Relaxed structures from a DFT study of interstitial Ta at the Frank partial of vacancy type in Si (Fd-3m)

They can include metastable forms and reference structures, such as a clean host or a free molecule. Learned potentials proposed many of the starting structures, and made any amorphous part.

The defect in the dipole's cell (Si616Ta, net moment 1 μB), relaxed in r2SCAN:
617
Lattice="21.269 -20.057 -2.2998 19.0102 20.057 1.6686 0 0 15.3992" pbc="T T T"
Si 34.025 -6.039 -0.585
Si 34.033 -3.633 -0.618
Si 36.272 -2.778 -0.618
Si 31.865 -7.085 -0.53
Si 29.452 -3.478 -0.52
Si 22.986 -13.411 -0.357
Si 23.003 -11.068 -0.36
Si 29.716 -10.623 -0.433
Si 25.224 -10.228 -0.387
Si 25.225 -7.892 -0.383
Si 20.735 -7.297 -0.353
Si 27.403 -6.981 -0.411
Si 20.726 -4.989 -0.351
Si 27.431 -4.66 -0.376
Si 18.606 -1.134 -0.373
Si 18.438 -17.276 -0.335
Si 20.709 -16.532 -0.343
Si 20.734 -14.185 -0.337
Si 16.19 -13.312 -0.302
Si 16.201 -10.95 -0.294
Si 18.482 -10.337 -0.327
Si 18.496 -8.018 -0.335
Si 14.02 -6.872 -0.293
Si 14.037 -4.54 -0.329
Si 16.344 -4.165 -0.344
Si 22.927 -4.214 -0.349
Si 22.784 -1.931 -0.308
Si 11.761 -9.701 -0.195
Si 11.729 -7.316 -0.163
Si 24.907 -1.129 -0.217
Si 24.916 1.139 -0.157
Si 7.356 -6.05 -0.086
Si 7.39 -3.634 -0.043
Si 9.661 -2.885 -0.048
Si 2.818 -0.384 0.044
Si 27.223 1.336 -0.039
Si 7.312 0.435 0.131
Si 9.548 -0.351 0.242
Si 30.758 0.367 1.049
Si 32.986 -0.413 1.194
Si 32.903 -2.853 1.305
Si 13.186 -1.365 1.274
Si 39.699 -0.38 1.307
Si 37.453 0.396 1.285
Si 30.721 -6.353 1.392
Si 30.739 -3.93 1.366
Si 15.465 -1.136 1.43
Si 30.633 2.922 1.358
Si 32.897 3.675 1.366
Si 32.925 6.093 1.407
Si 26.37 -13.273 1.545
Si 26.393 -10.901 1.534
Si 28.58 -9.913 1.502
Si 28.612 -7.533 1.503
Si 26.301 -3.912 1.545
Si 15.435 1.128 1.527
Si 28.557 7.379 1.489
Si 28.521 9.76 1.52
Si 21.861 -17.291 1.58
Si 24.12 -16.498 1.573
Si 17.317 -14.122 1.616
Si 24.14 -14.137 1.566
Si 19.593 -13.426 1.592
Si 19.617 -11.088 1.594
Si 21.87 -10.327 1.57
Si 15.109 -10.089 1.639
Si 21.884 -7.994 1.571
Si 15.106 -7.745 1.626
Si 17.396 -7.239 1.593
Si 24.109 -7.161 1.551
Si 17.419 -4.941 1.581
Si 24.109 -4.832 1.566
Si 19.637 -4.224 1.577
Si 12.966 -3.651 1.594
Si 19.625 -1.919 1.558
Si 21.772 -1.15 1.614
Si 17.543 1.95 1.599
Si 23.962 4.181 1.644
Si 26.267 4.556 1.615
Si 26.275 6.897 1.594
Si 21.789 8.037 1.647
Si 21.8 10.357 1.645
Si 24.08 10.983 1.61
Si 24.092 13.345 1.622
Si 12.835 -10.638 1.711
Si 26.113 -1.611 1.698
Si 21.734 1.15 1.657
Si 23.887 1.907 1.743
Si 17.363 4.229 1.675
Si 12.777 4.417 1.738
Si 19.563 5.006 1.662
Si 19.549 7.313 1.671
Si 14.991 7.807 1.714
Si 15.019 10.168 1.718
Si 17.247 11.044 1.685
Si 17.274 13.397 1.685
Si 19.53 14.186 1.662
Si 19.558 16.537 1.67
Si 21.832 17.29 1.661
Si 8.411 -6.99 1.824
Si 10.656 -6.362 1.786
Si 10.662 -3.945 1.835
Si 12.803 6.794 1.756
Si 10.566 10.573 1.782
Si 3.973 -3.551 1.91
Si 6.244 -2.802 1.898
Si 3.994 2.794 1.947
Si 10.696 3.139 1.933
Si 6.231 3.649 1.938
Si 6.24 6.041 1.915
Si 8.42 7.035 1.885
Si 6.195 -0.391 2.031
Si 27.717 0.105 1.983
Si 3.957 0.402 1.982
Si 10.567 0.676 2.223
Si 29.74 -0.684 2.928
Si 12.609 -0.118 3.141
Si 34.033 -3.648 3.239
Si 36.271 -2.787 3.231
Si 36.315 -0.392 3.2
Si 34.081 0.41 3.156
Si 31.86 -7.076 3.313
Si 34.028 -6.047 3.268
Si 29.582 -3.15 3.257
Si 34.031 2.826 3.275
Si 36.301 3.571 3.265
Si 29.629 3.977 3.327
Si 31.869 7.03 3.348
Si 29.717 -10.622 3.418
Si 27.476 -6.817 3.432
Si 27.508 -4.44 3.446
Si 16.466 -1.899 3.373
Si 14.225 1.584 3.445
Si 29.626 6.4 3.381
Si 18.437 -17.277 3.515
Si 20.711 -16.526 3.506
Si 20.74 -14.176 3.512
Si 22.996 -13.391 3.493
Si 16.183 -13.32 3.549
Si 23.024 -11.039 3.49
Si 18.477 -10.342 3.523
Si 25.254 -10.173 3.463
Si 18.491 -8.024 3.516
Si 25.284 -7.814 3.465
Si 20.729 -7.303 3.499
Si 20.723 -4.996 3.501
Si 14.037 -4.542 3.52
Si 16.343 -4.167 3.505
Si 22.922 -4.225 3.496
Si 22.769 -1.942 3.545
Si 18.61 -1.135 3.474
Si 18.561 1.165 3.519
Si 27.326 3.67 3.549
Si 25.181 7.771 3.524
Si 25.173 10.117 3.522
Si 27.444 10.681 3.46
Si 16.195 -10.958 3.557
Si 14.018 -6.876 3.556
Si 24.883 -1.133 3.606
Si 20.707 1.934 3.572
Si 13.978 3.868 3.638
Si 20.66 4.24 3.579
Si 16.166 4.822 3.61
Si 22.879 4.956 3.57
Si 16.159 7.149 3.63
Si 22.893 7.256 3.565
Si 18.385 7.997 3.601
Si 18.4 10.33 3.604
Si 13.877 10.889 3.648
Si 20.654 11.098 3.576
Si 13.9 13.27 3.637
Si 20.678 13.437 3.581
Si 16.128 14.14 3.613
Si 22.954 14.143 3.555
Si 16.147 16.504 3.605
Si 18.407 17.3 3.598
Si 11.759 -9.708 3.653
Si 11.728 -7.32 3.685
Si 24.852 1.136 3.701
Si 11.669 7.481 3.698
Si 11.706 9.867 3.699
Si 7.354 -6.046 3.762
Si 7.389 -3.631 3.805
Si 9.66 -2.883 3.801
Si 27.13 1.374 3.841
Si 9.563 6.309 3.808
Si 2.816 -0.384 3.895
Si 0.568 0.389 3.873
Si 7.368 2.868 3.866
Si 9.552 3.882 3.854
Si 7.313 0.434 3.982
Si 9.55 -0.35 4.093
Si 30.727 0.361 4.941
Si 13.187 -1.365 5.122
Si 32.961 -0.421 5.055
Si 37.45 0.395 5.139
Si 30.717 -6.328 5.233
Si 30.733 -3.892 5.185
Si 32.907 -2.86 5.166
Si 39.697 -0.381 5.159
Si 30.618 2.909 5.218
Si 32.886 3.659 5.216
Si 28.578 -9.894 5.344
Si 28.615 -7.505 5.344
Si 15.466 -1.137 5.275
Si 32.918 6.079 5.256
Si 28.556 7.357 5.329
Si 21.863 -17.289 5.427
Si 24.121 -16.494 5.421
Si 24.143 -14.131 5.414
Si 19.595 -13.423 5.441
Si 26.371 -13.265 5.392
Si 19.622 -11.084 5.442
Si 26.397 -10.89 5.382
Si 21.876 -10.318 5.418
Si 21.895 -7.986 5.417
Si 17.394 -7.239 5.443
Si 24.122 -7.143 5.395
Si 17.418 -4.942 5.432
Si 24.124 -4.815 5.408
Si 19.636 -4.226 5.429
Si 26.312 -3.864 5.388
Si 12.966 -3.65 5.442
Si 19.621 -1.92 5.41
Si 15.44 1.128 5.37
Si 17.548 1.95 5.439
Si 26.266 6.909 5.444
Si 28.522 9.746 5.363
Si 17.318 -14.121 5.465
Si 15.107 -10.089 5.488
Si 15.105 -7.745 5.475
Si 26.08 -1.573 5.546
Si 21.766 -1.152 5.467
Si 21.704 1.148 5.512
Si 17.363 4.229 5.523
Si 23.952 4.179 5.495
Si 26.253 4.575 5.468
Si 19.563 5.006 5.508
Si 19.549 7.313 5.518
Si 21.789 8.037 5.494
Si 21.799 10.357 5.493
Si 17.248 11.044 5.536
Si 24.079 10.983 5.454
Si 24.091 13.345 5.469
Si 17.273 13.397 5.535
Si 19.53 14.186 5.512
Si 19.558 16.536 5.52
Si 21.832 17.29 5.511
Si 12.834 -10.638 5.559
Si 10.656 -6.361 5.633
Si 23.847 1.905 5.604
Si 12.778 4.415 5.59
Si 12.805 6.792 5.609
Si 14.992 7.808 5.564
Si 15.019 10.17 5.567
Si 10.565 10.579 5.63
Si 8.411 -6.987 5.668
Si 10.662 -3.945 5.683
Si 6.244 -2.803 5.749
Si 8.422 7.035 5.737
Si 3.973 -3.553 5.76
Si 27.69 0.139 5.841
Si 3.956 0.402 5.832
Si 3.996 2.794 5.797
Si 10.697 3.139 5.785
Si 6.232 3.65 5.789
Si 6.242 6.041 5.766
Si 6.194 -0.392 5.881
Si 10.571 0.675 6.075
Si 29.702 -0.663 6.83
Si 12.615 -0.117 6.991
Si 34.063 0.411 7.012
Si 34.029 -6.044 7.123
Si 34.042 -3.646 7.096
Si 29.574 -3.129 7.089
Si 36.276 -2.784 7.084
Si 36.303 -0.388 7.053
Si 34.026 2.827 7.127
Si 36.298 3.571 7.114
Si 31.855 -7.059 7.158
Si 16.46 -1.897 7.222
Si 29.625 3.977 7.187
Si 29.624 6.401 7.231
Si 31.867 7.03 7.196
Si 22.999 -13.386 7.341
Si 23.029 -11.034 7.337
Si 29.713 -10.605 7.264
Si 25.257 -10.166 7.31
Si 25.289 -7.806 7.311
Si 20.736 -7.297 7.345
Si 27.478 -6.804 7.278
Si 20.733 -4.991 7.349
Si 27.511 -4.426 7.287
Si 22.935 -4.217 7.343
Si 18.603 -1.134 7.323
Si 14.236 1.582 7.294
Si 27.442 10.686 7.3
Si 18.443 -17.272 7.362
Si 20.715 -16.523 7.354
Si 20.744 -14.172 7.359
Si 16.185 -13.314 7.397
Si 16.199 -10.952 7.405
Si 18.481 -10.337 7.371
Si 18.497 -8.019 7.364
Si 14.018 -6.871 7.404
Si 14.036 -4.539 7.369
Si 16.341 -4.165 7.354
Si 22.77 -1.937 7.399
Si 18.543 1.165 7.371
Si 20.683 1.938 7.424
Si 27.317 3.7 7.396
Si 20.655 4.244 7.43
Si 22.874 4.958 7.421
Si 22.889 7.258 7.415
Si 25.174 7.786 7.371
Si 25.17 10.127 7.37
Si 20.655 11.097 7.426
Si 20.678 13.437 7.432
Si 22.955 14.14 7.405
Si 18.407 17.299 7.448
Si 11.76 -9.699 7.499
Si 11.729 -7.314 7.533
Si 24.882 -1.123 7.474
Si 13.981 3.865 7.488
Si 16.168 4.821 7.46
Si 16.161 7.149 7.48
Si 11.669 7.484 7.547
Si 18.388 7.996 7.451
Si 11.704 9.873 7.547
Si 18.401 10.329 7.455
Si 13.878 10.888 7.5
Si 13.9 13.267 7.492
Si 16.128 14.138 7.465
Si 16.147 16.503 7.456
Si 7.356 -6.05 7.612
Si 24.83 1.146 7.555
Si 7.39 -3.634 7.655
Si 9.661 -2.885 7.651
Si 2.817 -0.384 7.745
Si 0.569 0.39 7.722
Si 27.099 1.416 7.687
Si 7.369 2.868 7.716
Si 9.552 3.882 7.705
Si 9.564 6.311 7.66
Si 7.314 0.434 7.831
Si 9.55 -0.352 7.941
Si 32.946 -0.404 8.923
Si 30.682 0.324 8.878
Si 30.763 -3.89 8.988
Si 32.925 -2.841 9.025
Si 13.189 -1.365 8.974
Si 39.696 -0.379 9.007
Si 37.449 0.399 8.988
Si 30.714 -6.329 9.09
Si 15.467 -1.137 9.129
Si 30.613 2.906 9.079
Si 32.882 3.667 9.065
Si 32.92 6.087 9.105
Si 26.37 -13.265 9.241
Si 26.394 -10.889 9.23
Si 28.573 -9.889 9.195
Si 28.603 -7.495 9.199
Si 24.128 -7.137 9.242
Si 26.339 -3.854 9.243
Si 15.44 1.128 9.227
Si 28.549 7.39 9.165
Si 28.519 9.767 9.206
Si 21.862 -17.288 9.277
Si 24.121 -16.493 9.27
Si 17.327 -14.108 9.312
Si 24.141 -14.131 9.263
Si 19.603 -13.415 9.288
Si 19.628 -11.076 9.29
Si 21.881 -10.313 9.265
Si 15.115 -10.078 9.336
Si 21.9 -7.979 9.264
Si 15.109 -7.736 9.323
Si 17.399 -7.234 9.29
Si 17.42 -4.937 9.279
Si 24.142 -4.806 9.256
Si 19.638 -4.223 9.273
Si 12.967 -3.65 9.293
Si 19.613 -1.918 9.259
Si 21.754 -1.145 9.311
Si 17.548 1.95 9.299
Si 23.95 4.187 9.349
Si 26.247 4.608 9.312
Si 26.261 6.934 9.29
Si 21.789 8.037 9.347
Si 21.8 10.356 9.345
Si 24.08 10.982 9.308
Si 24.092 13.343 9.321
Si 12.84 -10.622 9.406
Si 26.13 -1.556 9.39
Si 21.685 1.155 9.359
Si 17.363 4.229 9.375
Si 12.78 4.413 9.438
Si 19.563 5.006 9.362
Si 19.55 7.313 9.371
Si 14.993 7.808 9.414
Si 15.02 10.17 9.42
Si 17.248 11.044 9.386
Si 17.273 13.397 9.387
Si 19.53 14.186 9.363
Si 19.556 16.536 9.371
Si 21.831 17.289 9.361
Si 8.412 -6.989 9.521
Si 10.657 -6.362 9.484
Si 10.662 -3.945 9.534
Si 23.824 1.914 9.454
Si 12.807 6.79 9.456
Si 10.563 10.591 9.477
Si 3.973 -3.553 9.609
Si 6.245 -2.804 9.598
Si 3.996 2.796 9.646
Si 10.699 3.135 9.633
Si 6.232 3.653 9.637
Si 6.242 6.047 9.614
Si 8.42 7.047 9.584
Si 6.196 -0.392 9.73
Si 27.696 0.205 9.663
Si 3.959 0.404 9.68
Si 10.57 0.673 9.924
Si 12.612 -0.119 10.842
Si 29.627 -3.321 10.944
Si 36.268 -2.78 10.939
Si 29.639 -0.507 10.868
Si 36.31 -0.385 10.905
Si 34.077 0.428 10.866
Si 31.853 -7.075 11.009
Si 34.019 -6.035 10.981
Si 34.024 -3.629 10.969
Si 34.041 2.852 10.971
Si 36.311 3.583 10.96
Si 29.624 4.064 11.004
Si 31.875 7.053 11.042
Si 29.715 -10.621 11.104
Si 27.501 -4.495 11.149
Si 16.463 -1.897 11.076
Si 14.23 1.582 11.146
Si 29.62 6.456 11.061
Si 18.441 -17.271 11.212
Si 20.713 -16.524 11.204
Si 20.74 -14.175 11.21
Si 22.995 -13.393 11.191
Si 16.222 -13.269 11.246
Si 23.02 -11.043 11.187
Si 18.497 -10.318 11.22
Si 25.247 -10.185 11.163
Si 18.504 -8.004 11.212
Si 25.268 -7.83 11.163
Si 20.741 -7.289 11.191
Si 27.454 -6.858 11.156
Si 20.731 -4.985 11.195
Si 14.038 -4.54 11.219
Si 16.344 -4.165 11.204
Si 22.93 -4.21 11.177
Si 22.761 -1.93 11.239
Si 18.607 -1.133 11.178
Si 18.553 1.166 11.23
Si 27.318 3.759 11.239
Si 25.178 7.78 11.233
Si 25.172 10.123 11.226
Si 27.444 10.683 11.156
Si 16.221 -10.919 11.254
Si 14.02 -6.872 11.255
Si 24.881 -1.138 11.288
Si 20.696 1.937 11.29
Si 13.979 3.866 11.338
Si 20.657 4.243 11.284
Si 16.167 4.82 11.311
Si 22.875 4.96 11.276
Si 16.161 7.148 11.33
Si 22.892 7.259 11.269
Si 18.387 7.996 11.302
Si 18.401 10.328 11.305
Si 20.656 11.097 11.276
Si 13.895 13.272 11.35
Si 20.679 13.437 11.281
Si 16.126 14.14 11.317
Si 22.956 14.141 11.255
Si 16.144 16.504 11.312
Si 18.405 17.3 11.3
Si 11.762 -9.701 11.352
Si 11.73 -7.315 11.384
Si 24.8 1.138 11.402
Si 11.669 7.482 11.392
Si 11.704 9.871 11.39
Si 13.876 10.891 11.352
Si 7.356 -6.049 11.463
Si 7.39 -3.634 11.506
Si 9.661 -2.885 11.501
Si 27.048 1.488 11.468
Si 9.564 6.309 11.502
Si 2.818 -0.384 11.592
Si 0.571 0.392 11.569
Si 7.369 2.867 11.564
Si 9.552 3.881 11.55
Si 7.313 0.433 11.68
Si 9.549 -0.352 11.792
Si 30.78 0.786 12.588
Si 13.186 -1.365 12.824
Si 32.912 -0.34 12.763
Si 37.46 0.401 12.834
Si 30.768 -4.011 12.933
Si 32.862 -2.815 12.88
Ta 28.589 -2.209 12.915
Si 39.703 -0.379 12.855
Si 30.697 3.167 12.905
Si 32.964 3.775 12.91
Si 28.575 -9.934 13.041
Si 30.709 -6.402 12.951
Si 15.465 -1.137 12.98
Si 32.968 6.16 12.954
Si 28.555 7.377 13.031
Si 21.86 -17.292 13.127
Si 24.119 -16.5 13.12
Si 24.137 -14.14 13.113
Si 19.602 -13.417 13.141
Si 26.367 -13.28 13.09
Si 19.625 -11.077 13.142
Si 26.387 -10.911 13.081
Si 21.877 -10.317 13.118
Si 21.889 -7.981 13.115
Si 28.598 -7.563 13.055
Si 17.401 -7.233 13.141
Si 24.118 -7.146 13.094
Si 17.422 -4.937 13.13
Si 24.095 -4.808 13.105
Si 19.641 -4.221 13.124
Si 26.318 -3.928 13.115
Si 12.967 -3.651 13.143
Si 19.623 -1.916 13.112
Si 15.438 1.128 13.077
Si 28.522 9.759 13.064
Si 17.327 -14.108 13.164
Si 15.117 -10.077 13.189
Si 15.111 -7.736 13.176
Si 26.073 -1.559 13.229
Si 21.768 -1.146 13.168
Si 21.709 1.154 13.227
Si 17.545 1.95 13.15
Si 17.363 4.229 13.225
Si 23.957 4.181 13.199
Si 26.257 4.584 13.186
Si 19.563 5.006 13.213
Si 26.268 6.918 13.157
Si 19.55 7.313 13.222
Si 21.789 8.039 13.198
Si 21.8 10.358 13.196
Si 17.248 11.044 13.236
Si 24.08 10.983 13.161
Si 24.092 13.344 13.172
Si 17.274 13.397 13.236
Si 19.531 14.186 13.212
Si 19.559 16.536 13.22
Si 21.833 17.29 13.21
Si 12.842 -10.622 13.262
Si 10.657 -6.362 13.335
Si 23.857 1.907 13.327
Si 12.777 4.416 13.288
Si 12.804 6.793 13.305
Si 14.992 7.807 13.263
Si 15.02 10.168 13.268
Si 10.564 10.579 13.32
Si 8.412 -6.99 13.372
Si 10.662 -3.946 13.384
Si 6.245 -2.803 13.448
Si 27.763 0.242 13.358
Si 8.421 7.036 13.427
Si 3.973 -3.552 13.459
Si 3.957 0.402 13.53
Si 3.995 2.794 13.494
Si 10.696 3.139 13.483
Si 6.231 3.649 13.485
Si 6.241 6.041 13.461
Si 6.195 -0.392 13.579
Si 10.569 0.675 13.774
Si 29.863 -0.434 14.308
Si 36.318 -0.384 14.744
Si 12.61 -0.119 14.692
Si 34.09 0.436 14.693
Si 34.04 2.856 14.822
Si 36.31 3.583 14.814
Si 16.463 -1.897 14.925
Si 29.643 4.047 14.896
Si 29.629 6.445 14.944
Si 31.88 7.053 14.899
Si 14.228 1.583 14.996
Si 27.445 10.682 15.008
Si 18.55 1.165 15.079
Si 20.692 1.936 15.139
Si 27.35 3.659 15.09
Si 20.659 4.242 15.133
Si 22.878 4.958 15.123
Si 22.892 7.258 15.118
Si 25.179 7.779 15.085
Si 25.173 10.123 15.078
Si 20.655 11.098 15.126
Si 20.679 13.437 15.131
Si 22.956 14.142 15.105
Si 18.408 17.3 15.147
Si 13.978 3.867 15.188
Si 16.166 4.821 15.161
Si 16.16 7.148 15.18
Si 11.667 7.485 15.243
Si 18.386 7.996 15.152
Si 11.702 9.874 15.242
Si 18.401 10.329 15.155
Si 13.877 10.887 15.199
Si 13.9 13.266 15.192
Si 16.128 14.141 15.164
Si 16.148 16.505 15.158
Si 0.571 0.389 15.421
Si 7.367 2.869 15.414
Si 9.55 3.884 15.401
Si 9.562 6.313 15.354
